First-principles data

Compound  Symmetry  System  Functional  Remark  Result  measured
YCo2SiAs  Fmm2  -  HSE06  doubtful  V/N 15 A^3/atom  -
Al<sub>3</sub>CuRu<sub>2</sub>  P3m1, trigonal  using the Ag<sub>2</sub>CuAl<sub>3</sub> cell parameters  PBEsol  -  density of states within about 0.2 eV of the Fermi energy 0.644 states/eV per atom; intraband plasma frequency ω<sub>p</sub> (isotropic average) 3.231 eV; ω<sub>p</sub> (basal plane) 3.830 eV; c-axis Drude plasma frequency 1.409 eV; ⟨ρλ⟩ (orientational average) 16.02 10⁻¹⁶ Ω m²; basal-plane ρλ 11.71 10⁻¹⁶ Ω m²  -
CuAg<sub>2</sub>PS<sub>4</sub>  I-4, tetragonal  -  RPA@r²SCAN  -  ΔE<sub>f</sub> -0.3 eV/atom  -
Cd<sub>2</sub>MgAsClI<sub>2</sub>  Pm, monoclinic  -  r2SCAN  -  lowest zone-center optical phonon frequency (negative if imaginary) 26.18 1/cm; average electronic part of the relative permittivity 4.618; polarization-averaged long-wavelength refractive index 2.149  -
BiTi<sub>2</sub>As<sub>3</sub>  Fmm2, orthorhombic  -  PET-MAD-S 1.6 (machine-learned potential)  -  maximum phonon frequency at Γ (simulation cell) 303.8 1/cm  -
AlPt<sub>4</sub>Ti  Cmmm, orthorhombic  +1% biaxial strain parallel to (001)  r2SCAN  -  cell parameter a 4.097 Å; unit cell dimension b 11.30 Å; unit-cell parameter c 3.926 Å; ρ<sub>calc</sub> 15.63 g cm⁻³; average nearest-neighbor distance ⟨d<sub>NN</sub>⟩ 2.613 Å; distance from platinum to the closest atom in its first coordination shell 2.594 Å  -
Ag<sub>3</sub>Pt<sub>2</sub>Sr  P6/mmm, hexagonal  -  PBEsol  -  second-order elastic constant C<sub>33</sub> 225.8 GPa; second-order elastic constant C<sub>44</sub> 48.48 GPa; intraband plasma frequency ω<sub>p</sub> (isotropic average) 5.394 eV; ω<sub>p</sub> (basal plane) 4.774 eV; c-axis Drude plasma frequency 6.460 eV; ⟨ρλ⟩ (orientational average) 14.25 10⁻¹⁶ Ω m²  -
chalcopyrite silver gallium selenide  -  -  PBEsol  -  calculated smallest valence-to-conduction band gap at the same k-point 0.229 eV  band gap = 1.83 eV (chalcopyrite, 300 K)
Pt<sub>2</sub>Rb<sub>3</sub>KH<sub>4</sub>  P-4m2, tetragonal  -  LDA  -  ΔE<sub>f</sub> -0.3 eV/atom  -
PtHfS<sub>3</sub>Te  P3m1, trigonal  -  r²SCAN+rVV10  -  ρ<sub>calc</sub> 7.340 g cm⁻³; average nearest-neighbor distance ⟨d<sub>NN</sub>⟩ 2.519 Å; cell parameter a 3.641 Å; unit-cell parameter c 11.77 Å; ⟨d⟩ from the Hf site to its 3 NNs 2.508 Å  -
magnesium gallium selenide  R-3m, rhombohedral  -  rVV10  -  incompressibility 36 GPa  -
stannite Cu2ZnSiS4  I-42m  -  AK13  -  average electronic part of the relative permittivity 6.114; polarization-averaged long-wavelength refractive index 2.473; birefringence n<sub>∥</sub> − n<sub>⊥</sub> relative to the optic axis 0.089  -